AgGaP2SeS5 (P1); HSE06+D3; volume 21.4 Å^3/atom
tantalum zirconium telluride (Ta4ZrTe10) (R3m); PET-OMAD-S (machine-learned potential) (remark: doubtful: it includes the strain energy of another functional's geometry); formation energy from the elements -0.43 eV per atom
intermetallic Rh3IrAl4 (P4/mmm); HSE12s; computed bandgap 0.00 eV
Si3Ge5 (R3m), ε_biax = -1.5% in the (0001) plane; GFN1-xTB (tight binding); strain energy 5.364 meV/atom; avg. in-plane stress (+ = tension) -2.501 GPa
tantalum copper carbide (Ta2Cu2C) (R-3m); SevenNet-l3i5 (machine-learned potential); formation energy from the elements -0.20 eV per atom
KS (P63/mmc), started as wurtzite; PET-OMAD-S (machine-learned potential); relative total energy (P-62m phase taken as zero) 766.6 meV/atom
intermetallic Ag5Al2 (I4/mmm); r2SCAN meta-GGA; DOS within ~0.2 eV of EF 0.227 states/eV per atom
beryllium iron silicide (BeFe2Si) (P4/mmm); r2SCAN meta-GGA; crystal density 6.484 g cm⁻³; mean nearest-neighbor separation 2.302 Å; a-axis lattice constant 2.708 Å; cell parameter along the c axis 5.197 Å; average distance from the Fe site to its 14 nearest neighbors 2.467 Å
SrLi2InGe (I4mm); r2SCAN meta-GGA; volume 23.9 Å^3/atom
BiTlSeTe (P-6m2); DFT-LDA; formation energy from the elements -0.31 eV per atom
MgCd3STe3 (P3m1); PET-OMat-S (machine-learned potential); Hill-averaged shear modulus GH 13.36 GPa; modulus of elasticity (Hill average) 35.74 GPa; c11 54.78 GPa; c12 29.29 GPa; c13 24.57 GPa; c33 62.96 GPa
MgGaScSe2STe (P1); PET-MAD-S 1.6 (machine-learned potential); B0 32 GPa
intermetallic PdAu (Pm-3m); HSE06 hybrid DFT; computed bandgap 0.00 eV
intermetallic FeNiCo16 (C2/m); r2SCAN meta-GGA; formation energy from the elements -0.02 eV per atom
intermetallic ScHf2Ru9 (R-3m), cell parameters taken from ScHf2Fe9; DFT (PBEsol); computed bandgap 0.00 eV
sodium ruthenium oxide (NaRuO3) (P21/m); DFT (PBEsol); volume 11.9 Å^3/atom
lutetium copper oxide (LuCuO2) (R-3m); AM05; electron band mass 0.60 m_e
Bi2Sb2Se3Te3 (P2/m); HSE06+D3(BJ); computed bandgap 0.28 eV
Pu3Al (P4mm); DFT (PBEsol); a-axis lattice constant 4.561 Å; crystal density 16.13 g cm⁻³; mean nearest-neighbor separation 2.626 Å; vs experimental value: Pu3Al (SrPb3 type, P4/mmm): density = 13.45 g/cm³ (X-ray diffraction)
SiC (P3m1), -2% strain applied along the [1-100] axis; DFT-LDA; directionally averaged hole effective mass (harmonic mean) 0.639 m_e; strain energy 6.244 meV/atom; applied uniaxial stress (σ > 0 for tension) -9.744 GPa; vs experimental value: SiC (6H, P63mc): hole mass = 1 m_e (p-type, Hall measurements)
Al2PoTe2 (Imm2); r2SCAN meta-GGA; volume 33.5 Å^3/atom
LaNiBi2 (P4/nmm); HSE06 hybrid DFT; computed bandgap 0.00 eV
TiFe2Al (P4/mmm), -1.5% biaxial strain in the (100) plane; PBEsol+DMFT; largest lasting magnetic moment of any d shell in the paramagnetic regime 0.344 μB; highest instantaneous on-site magnetic moment of the d electrons 1.683 μB; quasiparticle mass renormalisation 1.446
CoPt2Cu2 (P-3m1), +2.4% uniaxial strain along [0001]; PBEsol+SOC; DOS within ~0.2 eV of EF 0.817 states/eV per atom; maximum spin magnetic moment on a single atom 1.832 μB; maximum absolute m_orb over all atomic sites 0.101 μB